Crystal & Symmetry & System & Theory & Remark & Calculated band gap [eV] & lab value \\
\hline
MgNaAgSnS$_4$ & I-4, no. 82 & under uniaxial strain of +0.8% in the [001] direction & HSE06 hybrid DFT & - & 2.59 & - \\
KCaAs & P4/nmm & - & GW (G₀W₀@PBEsol) & - & 2.19 & - \\
WOF$_4$ & I4, no. 79 & - & HSE06 hybrid DFT & - & 6.30 & - \\
NiPSe$_3$ & C2/m, no. 12 & +1.2% isotropic strain within the (001) plane & rVV10 & not the ground state & 0.00 & unstrained NiPSe3 (C2/m): optical gap 1.2 eV \\